amorphous-phase InGaZnO₄, In atom (bonded to 6 O; 3.84 Å from the defect) at an O vacancy holding one H (charge +1; as H on metal; the missing O was bonded to 1 In and 3 Ga; nearest metals Ga at 2.0 Å, Ga at 2.3 Å, Ga at 2.4 Å, In at 2.5 Å and Ga at 3.7 Å) by LAK on r2SCAN geometries (remark: such values missed their lab check, which had only other elements; a learned potential made the glass) => C_Q (e²qQ/h) of ¹¹⁵In -187 MHz